Calculated properties

learned potential, on a structure that it relaxed and DFT didn't gives the (110) surface of Fe2Au (I4/mmm) (slab: large) a fluorine adsorption energy predicted by a machine-learning interatomic potential on a structure optimised by the potential rather than by DFT of -0.90 eV. learned potential, on a structure that it relaxed and DFT didn't gives the (0001) surface of Mo11N16 (R-3m) (slab: large) a fluorine adsorption energy predicted by a machine-learning interatomic potential on a structure optimised by the potential rather than by DFT of 1.13 eV.